Simulation summary

perovskite BaZrO3 with 2 Y for Ba and 1 Ba vacancy in 8 formula units, lowest arrangement found, stress-free, space group Pmm2, pseudocubic axes a ≤ b ≤ c | PBEsol on r²SCAN+rVV10 geometries (remark: this method missed its lab check) | optical dielectric constant ε_opt (E ∥ a) 4.77 | high-frequency dielectric constant along b 4.88 | electronic (ion-clamped) permittivity along c 4.86
a-SiOCN (11 at.% H, Si40O40N18C10H14 supercell), reaction Si-N + HBr → Si-Br + H-N of one molecule with one Si-N bond, at one 1.74 Å bond picked as typical, with the attacked Si bonded to 3 O and 1 N, and the leaving N to 1 H and 2 Si at angles of 107° and 139° to the bond, in the product | r²SCAN+rVV10 (remark: the glass is a bond-switching model; the attacked bond doesn't fully break) | distance between the attacked Si and the leaving N 2.00 Å | r(Si_attacked–Br_molecule) 2.46 Å | separation of the migrating hydrogen from the molecule-derived bromine 2.82 Å | separation between the departing nitrogen and the hydrogen being transferred 1.04 Å
CH4–ScSi(010) adsorption system (scandium/silicon surface termination, Miller indices in the c < a < b setting) | rev-vdW-DF2 | ΔZPE of adsorption 0.03 eV | net adsorbate charge (Bader partitioning of the electron density) -0.07 e | adsorption-induced work function change at a coverage of one adsorbate per 1.16 nm² -0.20 eV | largest harmonic frequency of the adsorbed species 3067 1/cm
baddeleyite-type hafnium dioxide, (Nb_Hf + La_Hf) complex, charge +1, spin 1/2, about C1 symmetry, nucleus: Nb with 7 O at 1.87 to 2.27 Å, part of the defect, 4.62 Å from the atom with the most spin | HSE (remark: transition-metal guests' couplings missed their lab check) | ⁹³Nb isotropic hyperfine coupling constant -0.38 MHz | anisotropic hyperfine constant b of ⁹³Nb (A∥ = a + 2b) 0.21 MHz
silicon substituting for aluminum near the interface of amorphous Al2O3 on amorphous InGaZn4O7, 5.2 Å into the amorphous Al2O3 from interface 1, at a site bonded to 4 O, Fermi level at the VBM of amorphous InGaZn4O7, against Si and fcc Al | HISS (remark: one site in one model; a hybrid's energy for a metal is a doubtful reference; not checked against measurements) | E_form(q = +1) -1.89 eV
titanium monosilicide [Pnma], Br_i center, another low site, Br takes a site of Si and pushes that atom out, Br next to 5 Ti and 2 Si, host Si displaced off the lattice sites, 0.59 Å from the nearest ideal Si site | r²SCAN (remark: not checked against measurements; the lowest interstitial has a host atom off its site, which may take a high barrier to reach; the small cell strains the interstitial, raising its energy) | ΔE without ZPE vs. the lowest-energy r2SCAN site (Br next to 5 Ti and 2 Si, host Si off-lattice) 0.05 eV
amorphous phase of In-Ga-Zn-O with 2:1:3 cation stoichiometry, O atom (bonded to 2 In and 1 Ga; 3.54 Å from the defect) at interstitial H (charge +1; as a hydroxyl; nearest metals Zn at 2.4 Å, In at 2.5 Å, Zn at 2.7 Å, In at 2.7 Å and Ga at 3.0 Å) | r²SCAN (remark: not checked against measurements; a learned potential made the glass; includes a lasting rearrangement of the glass; without the cell's charged background, about 0.2 eV higher per unit of positive charge; with the core hole its sign may differ) | initial-state O 1s binding energy relative to the average for oxygen in the defect-free film -0.18 eV | initial-state contribution to the O 1s binding energy shift, referenced to the same atom with no defect present 0.09 eV
H-terminated Si(110) (one H per top Si atom) with 7.2 H per nm² replaced by I, 1.25 nm² cell | r²SCAN+rVV10 (remark: a rebuilt layer, which a real surface needn't reach) | ⟨q_Bader⟩ before modification, surface Si sites taking up 1 added I 0.67 e | final-state mean Bader charge of surface silicon bonded to 1 added I 0.46 e | initial mean bond distance to back-bonded Si neighbours, intact bonds, for surface Si that takes up 1 added I 2.345 Å | final mean length of surviving Si–Si back bonds at surface Si coordinated by 1 added I 2.354 Å
Ru(0001) with no preadsorbed species, band of the antisymmetric N-C stretch of CH3 bonded to N (mixed with the rock of CH3 bonded to N; the lower in wavenumber of 2 such; one mode per cell) at the reacting site after the step Hf(NMe2)4 → Hf(NMe2)3* + NMe2*, 1.0 nm² cell | GGA-PBEsol (remark: the product may have lower forms) | average length of the stretching bonds 1.457 Å
*CH3I → *CH3 + *I on NiAl(100) (Al-terminated) | rev-vdW-DF2 (remark: not checked against measurements) | reaction energy relative to isolated adsorbed species, without coadsorbate interactions -2.38 eV
cubic scandium(III) oxide [Ia-3], Se_O center | DD-RSH-CAM (remark: this charge state isn't settled) | shortest Se–Sc separation, defect charge 0 2.38 Å | Se displacement from the ideal lattice site, charge state 0 0.41 Å | shortest Se–Sc separation, defect charge -2 2.38 Å | Se displacement from the ideal lattice site, charge state -2 0.38 Å
hexagonal lanthanum(III) oxide [P-3m1], Co_La center, charge 0, spin 2, about Cs symmetry, nucleus: Co with 4 O at 1.83 to 1.95 Å, part of the defect and with the most spin | HSE | site spin magnetisation (Voronoi-cell integration) 3.113 electrons | net s-electron spin within the atom's projector augmented-wave sphere 0.009 electrons | p-projected spin magnetization within the atom's PAW sphere 0.056 electrons | d-orbital spin population in the atom's PAW sphere 2.995 electrons
CH3CH2I* → C2H5* + I* on Ir(111) at a MeCp precoverage of 1.9 nm⁻², 1.61 nm² cell | rev-vdW-DF2 (remark: this method missed its lab check on clean surfaces' barriers; any barrier to entering the layer is left out; further bonds break past the saddle) | E_TS relative to the gas-phase reactant -0.56 eV
titanium mononitride [Fm-3m], Mo randomly substituted for Ti, 12.0 per 100 lattice sites, or 24% of the Ti sites | GGA-PBEsol | mass density 6.43 g/cc | relative volume difference from the pristine crystal with the same number of sites (uncertain by 0.5 percentage points or more) 1.6 %
(0001)-oriented wurtzite Al0.67Sc0.33N between shorted (111)-oriented aluminum electrodes, 8 cation planes thick, ordered alloy with zigzag chains of the rarer cation, fcc Al strained to fit the film, abrupt single-domain model, polarized from bottom to top, with one N vacancy in the outermost layer at the top interface, one per 55 Å², neutral cell, planes counted from the interface that the polarization points away from | r²SCAN+rVV10 (remark: not checked against measurements; an electrode reconstructed) | defect-induced band shift in cation layer 7 with respect to the Fermi level -0.20 eV | defect-induced band shift in cation layer 8 with respect to the Fermi level -0.13 eV
alpha-aluminium oxide [R-3c], (Si_Al + C_O) complex, charge +2, spin 1/2, about C1 symmetry, nucleus: O with 4 Al at 1.83 to 1.99 Å, 2.51 Å from the atom with the most spin | PBEsol on HSE06 geometries | Fermi contact hyperfine coupling a_iso of ¹⁷O -14.2 MHz | anisotropic part b of the ¹⁷O hyperfine interaction (A∥ = a_iso + 2b) -10.5 MHz | ¹⁷O quadrupole coupling constant 2.20 MHz | site spin magnetisation (Voronoi-cell integration) 0.064 electrons
the gas-phase protolysis Rh(CH2CHCHCH2)Cp + HBr → Rh(CH2CHCHCH2)Br + CpH | transition-state theory with Eckart tunneling on r²SCAN-D4//ωB97X-D3(BJ) (remark: the same calculation in ωB97M-V missed its lab check on rates) | base-10 logarithm of the limiting high-pressure rate constant k_∞ in cm³ molecule⁻¹ s⁻¹ at 100 °C -22.7 | base-10 logarithm of the limiting high-pressure rate constant k_∞ in cm³ molecule⁻¹ s⁻¹ at 200 °C -20.8 | base-10 logarithm of the limiting high-pressure rate constant k_∞ in cm³ molecule⁻¹ s⁻¹ at 300 °C -19.6 | base-10 logarithm of the limiting high-pressure rate constant k_∞ in cm³ molecule⁻¹ s⁻¹ at 400 °C -18.7
(P + N)-doped rutile TiO2 (16-f.u. cell, 1 Ti replaced with P, 1 O replaced with N), lowest arrangement found, stress-free, space group Cm, the ideal rutile cell's axes a ≤ b, single domain at 0 K and fixed strain | DFT-LDA (remark: the same calculation in r2SCAN+rVV10 missed its lab check; the rutile cell is partly reconstructed; the rutile cell can't hold a distortion that may lower it; the cell is polar, so this may be a frozen ferroelectric's response; undoped rutile TiO2 comes out much too soft) | mean static relative permittivity 89.7 | ε_s along a 62.8 | b-axis static k value 69.1 | static permittivity parallel to the c axis 137
the reaction Ti(N(CH3)2)2Cl2* + Si* → Ti(N(CH3)2)2Cl* + SiCl* on Si-terminated C49-TiSi2(021) (axes a < c < b) | RPBE//rev-vdW-DF2 | reaction barrier referenced to the separately adsorbed reactants 0.55 eV
bare W(110), ordered monolayer of the carboxylic acid C12H24O2 (R-COOH → RCOO* + ½ H2, R = undecyl) | BEEF-vdW on rev-vdW-DF2 geometries (remark: not checked against measurements; a small difference, which magnifies errors; at one density or more, a carboxylate has bent over, and binds through its carbon too) | energy change per molecule added on taking the packing density from 3.54 to 4.04 per nm² (negative if energy is released) -2.2 eV | energy change per molecule added on taking the packing density from 4.04 to 4.72 per nm² (negative if energy is released) -1.9 eV
reactant complex (RC) for the ligand-exchange reaction Si(CH3)2(OCH3)2 + Al(CH3)3 → Si(CH3)3(OCH3) + Al(CH3O)(CH3)2 in the gas phase, singlet | PW6B95-D3(BJ)//ωB97X-D3(BJ) (remark: not checked against measurements) | enthalpy minus the summed enthalpies of the isolated reactants, all at 298 K -82.7 kJ/mol
gallium(III) nitride [P63mc], Ga knock-on, wurtzite structure, bonded to 4 N, 192-atom cell at 0 K, kicked about 3° off [10-10], 59° from pointing at a bonded neighbour, on a line that passes 0.6 Å from the N atom 3.7 Å ahead | r²SCAN molecular dynamics (remark: not checked against measurements) | stored defect energy after relaxation (51.4 eV PKA) 16.42 eV
bare (111)-oriented aluminum surface, Cl atom (bonded to Al of the surface) of the adsorbed product of the step BCl3 → BCl2* + Cl*, coverage 0.91 per nm² | r²SCAN ΔSCF on r²SCAN+rVV10 geometries (remark: not checked against measurements; the product may have lower forms) | ΔBE(Cl 2p3/2) vs. Cl bonded to B in BCl3(g) (adsorbate-free surface work function Φ added) -4.75 eV | Cl 2p3/2 BE shift, initial-state part (adsorbate-free surface WF added, reference: Cl bonded to B in gas-phase BCl3) -1.92 eV | electronic relaxation part of the work-function-corrected chlorine 2p3/2 XPS shift vs. Cl attached to B in BCl3 vapour (Φ of the adsorbate-free surface added) -2.83 eV
2H-MoSe2 (P63/mmc) with O on 2.08% of the Se sites (6.7×10²⁰ cm⁻³), bulk layered crystal, periodic array of neutral dopants, at the undoped r2SCAN+rVV10 lattice, no spin-orbit coupling | HSE06 on r²SCAN+rVV10 geometries (remark: not checked against measurements) | number of free carriers per dopant atom in the host bands 0.00 | calculated undoped host band gap 1.387 eV | calculated E_g between filled and empty bands (doped supercell, sampled k-points) 1.365 eV
MgO [Fm-3m], Rh on Mg's site, charge 0, spin 1/2, about D4h symmetry, nucleus: Mg with 6 O at 2.09 to 2.10 Å, 4.22 Å from the atom with the most spin, mean of 4 alike | r²SCAN on HSE06 geometries | magnesium-25 quadrupole coupling constant eQV_zz/h 1.25 MHz | site spin magnetisation (Voronoi-cell integration) 0.001 electrons
hydroxylated (-111) face of monoclinic-phase ZrO2 bearing 4.5 bridging OH groups per square nanometer, N atom (bonded to 2 C and Ti, and to Zr of the surface; N-C 1.47 Å, N-Ti 2.05 Å, N-surface Zr 2.38 Å) of intact adsorbed Ti(NMe2)4, coverage 0.75 per nm² | HSE06 ΔSCF on r²SCAN+rVV10 geometries (remark: not checked against measurements; a bond of the surface opens) | N 1s core-level shift (CLS) referenced to N bonded to 2 C and Ti in a free Ti(NMe2)4 molecule -0.27 eV
nitrided GeO2/Ge(001), Ge dangling bond (backed by three Ge) (charge 0; spin moment 1 μB; 0.9 Å into the Ge from the interface; nearest its centre are Ge at 0.0 Å, Ge at 2.5 Å and Ge at 2.5 Å) in a stack | PBEsol on HSE06 geometries (remark: atoms' shifts narrowly missed their lab check; one small model of the interface) | change in O 1s binding energy on introducing the defect (initial-state model, 2-atom average at 4.1 Å from the defect centre) -0.01 eV
one S atom on freestanding graphene with a di-vacancy | RPBE-D3(0) on r²SCAN+rVV10 geometries (remark: barely checked against measurements) | energy relative to an adatom on the pristine sheet, at its deepest site -4.45 eV
gaseous CrCp(CO)(NO)⁻, doublet, anion of: carbonyl(cyclopentadienyl)(nitrosyl)chromium | ωB97X-D3(BJ) | distance from the Cr centre to the nearest ligand C atom 1.846 Å | longest Cr–C distance from the central atom to a ligand 2.267 Å | Cr–N distance 1.703 Å | ∠(C–Cr–Cp_cent) 125 deg | ∠C–Cr–N 95 deg | cyclopentadienyl–chromium–nitrogen angle 140 deg
amorphous In-Zn oxide (In:Zn = 2:1), O atom (bonded to 4 In; 3.62 Å from the defect) at interstitial H (charge +1; as a hydroxyl; nearest metals Zn at 2.4 Å, In at 2.6 Å, In at 2.8 Å, In at 2.9 Å and In at 3.0 Å) | r²SCAN (remark: not checked against measurements; a learned potential made the glass; the structure isn't a minimum in HSE06; without the cell's charged background, about 0.2 eV higher per unit of positive charge; with the core hole its sign may differ) | initial-state O 1s binding energy relative to the average for oxygen in the defect-free film -0.39 eV | initial-state contribution to the O 1s binding energy shift, referenced to the same atom with no defect present 0.10 eV
beta-Ga2O3 [C2/m], S on O's site next to interstitial H, on the O site with 3 Ga neighbours at a mean 1.91 Å, net spin 0 μB at charge +3 and 1 μB at charge +2 | HISS (remark: one charge is never the lowest (negative U); the pair isn't bound at some charges) | mass-weighted structural difference ΔQ = (Σ m_i ΔR_i²)^½ between charge states +3 and +2 6.13 amu^½ Å | maximum displacement of any atom between the q = +3 and q = +2 geometries 0.87 Å
amorphous phase of In-Ga-Zn-O with 1:2:1 cation stoichiometry, Ga atom (bonded to 5 O; 3.39 Å from the defect) at an O vacancy with one H 3.5 Å away (charge -1; as H on metal; the missing O was bonded to 1 In and 2 Ga; the metals nearest to the vacant site are In at 1.5 Å, Ga at 1.7 Å, In at 2.6 Å, Ga at 2.9 Å and Ga at 3.2 Å) | HSE06 on r²SCAN geometries (remark: such values missed their lab check; a learned potential made the glass; metals trap two of the electrons, and in HSE06 such forms are almost never as stable as charge +1) | nuclear quadrupole coupling constant C_Q of ⁷¹Ga 16.9 MHz